Computed values

Within ωB97X-D3(BJ), gaseous Ni(allyl)(hfac)⁻ (doublet, anion of: (allyl)(hexafluoroacetylacetonato)nickel) is found to have a shortest Ni-C distance (center to ligand) of 1.978 Å, a longest Ni-C distance (center to ligand) of 2.003 Å, a Ni-O distance (center to ligand) of 1.874 Å, a O-Ni-O angle of 99 degrees, a smallest O-Ni-allyl angle of 130 degrees and a largest O-Ni-allyl angle of 131 degrees. the reaction Al(CH3)2Cl* → Al(CH3)Cl* + CH3* on Al-terminated γ-TiAl(110) precovered with 8.8 Cl per nm² (slab area 1.37 × 10⁻¹⁴ cm² per cell) was studied in RPBE//rev-vdW-DF2 (remark: the surface itself rearranges; the layer rearranges into a lower form than its reference; an adsorbed state may be short-lived; the layer has a lower arrangement that the search missed; the barrier may be far too high, as the path may not begin at the reactant's lowest pose; the saddle has no imaginary mode on a rigid slab; counts from the reactant's rearranged layer; the top may be too high, as its layer is in a higher form than the reactant's; the search may have missed a lower arrangement of the layer; may include a further rebuilding of the surface; the layer is metastable; the saddle is mainly another motion than the bond's breaking; the reactant is unbound in this method, so this means little), where its activation barrier from the adsorbed reactant equals 3.38 eV. N at the Σ5 (001) twist GB in fcc Ir (solute concentration at the boundary of 1 atom/0.74 nm²) was studied in GGA-PBEsol (remark: the same calculation in r2SCAN missed its lab check), where its segregation energy from an interstitial site in bulk Ir (negative if bound) (most stable site) equals -1.70 eV. Within DFT-LDA, a P-stacked bilayer of GaSe-type InS on the sliding path AbbA/BccB → AbbA/CaaC (stacking listed bottom to top, anions in uppercase) (remark: not checked against measurements) is found to have a lattice constant (fixed at the lone layer's) of 3.804 Å, a change in the electrostatic potential step (vacuum above minus below) of -11.5 mV, a switchable 2D polarization (half the magnitude of the change in the vertical dipole per area) of 0.051 pC/m, a sliding barrier of 20.59 meV per unit cell, a sliding barrier per area of 1.643 meV/Å² and a peak interlayer shear stress of 383 MPa. A freestanding 3.15-nm-thick (100)-oriented thin film of cubic AlOs (Pm-3m, cubic) (conduction along [010] at 300 K, 21 layers of atoms, each face ending in aluminum) was studied in PBEsol + non-self-consistent spin-orbit coupling on rescaled r²SCAN geometries (remark: not checked against measurements), where its ballistic conductance per width (Fermi level shifted by -0.2 eV) equals 48.0 G₀/nm, its ballistic conductance per width (Fermi level shifted by -0.1 eV) equals 45.2 G₀/nm, its ballistic conductance per width (Fermi level shifted by +0.1 eV) equals 39.4 G₀/nm and its ballistic conductance per width (Fermi level shifted by +0.2 eV) equals 36.5 G₀/nm. Within r²SCAN+rVV10, the band of the O-H stretch of weakly hydrogen-bonded OH bonded to Ga and In (one mode per cell) at the reacting site before the step O-H* + O-Si(SiCl3)Cl2* → (O)2Si(SiCl3)Cl* + HCl (earlier: Si2Cl6 binds at O-H and loses Cl as HCl; SiCl3 = trichlorosilyl) on a-InGaZnO<sub>4</sub> terminated by OH at an areal density of 6.9 nm⁻² (computational cell 1.2 nm² in area) (remark: such values missed their lab check in r2SCAN+rVV10; one small patch, and a learned potential made the glass; rough for a hydrogen-bonded group) is found to have an anharmonic wavenumber (Morse estimate) of 3515 cm-1. the gas-phase ligand exchange PtH2(MeCp)(CH3) + AlH3 → PtH3(MeCp) + AlH2(CH3) was studied in transition-state theory with Eckart tunneling on PBE0-D3(BJ)//ωB97X-D3(BJ) (remark: not checked against measurements; part of the path wasn't followed, so the barrier may be higher), where its log10 of the rate constant in cm³ molecule⁻¹ s⁻¹ (100 °C, high-pressure limit) equals -16.1, its log10 of the rate constant in cm³ molecule⁻¹ s⁻¹ (200 °C, high-pressure limit) equals -15.6, its log10 of the rate constant in cm³ molecule⁻¹ s⁻¹ (300 °C, high-pressure limit) equals -15.2 and its log10 of the rate constant in cm³ molecule⁻¹ s⁻¹ (400 °C, high-pressure limit) equals -14.9. Rh(C<sub>2</sub>H<sub>4</sub>)<sub>2</sub> adsorbed on the Rh(100) surface was studied in optB88-vdW//rev-vdW-DF2 (remark: the same calculation in rev-vdW-DF2 missed its lab check), where its formation energy (against Rh(s), CH4(g) and H2(g)) equals 2.56 eV.